* rhombohedral AlGaO3 (R3c), +1% axial strain in the [0001] direction: GGA-PBEsol (remark: doubtful) uniaxial normal stress (compression negative) 3.523 GPa
* rhombohedral SnSi6C4Ge3 (R3m): GGA-PBE ΔEf 0.18 eV per atom
* tetragonal TiSiC2 (P-4m2): HSE06 theoretical bandgap 1.62 eV
* orthorhombic NiIr (Imma): GGA-PBE volume 12.9 Å3/atom